Simulation summary

MgScAl3SiN6 (P21) by r²SCAN (remark: without LO-TO splitting) => highest zone-center phonon frequency 935 cm-1
orthorhombic RaBa2O2Te (Immm) by r²SCAN => density 6.14 g/cm³, energy above competing phases 23 meV/atom, cohesive energy 4.73 eV/atom
quartz-type BAsO4 by r²SCAN => formation energy -1.79 eV/atom
monoclinic SBrCl3 (Pc) by the Bethe-Salpeter equation (on r2SCAN's bands) => binding energy of the lowest singlet exciton by the Bethe-Salpeter equation 0.991 eV, height of the first bright exciton above the lowest singlet 0.000 meV, total oscillator strength of the first bright exciton 0.11 per nm³, best-polarised oscillator strength of the first bright exciton 0.3 per nm³, height of the lowest singlet exciton above the lowest triplet 702.3 meV
rhombohedral RbSbF6 (R-3) by HSE06 => theoretical least direct gap 7.77 eV
orthorhombic Na2CdZnP2 (Pmmn) by HSE06 => volume 21.7 Å³/atom
rhombohedral K4CdP2 (R-3m) by an independent-particle absorption spectrum (r2SCAN+rVV10, shifted to HSE06's gap) (remark: by direct transitions alone, 0.69 eV above the indirect gap) => photon energy at which absorption reaches 1 per μm 2.22 eV
Pd3PbH (Pm-3m) by r²SCAN => net magnetic moment 0.00 μB/atom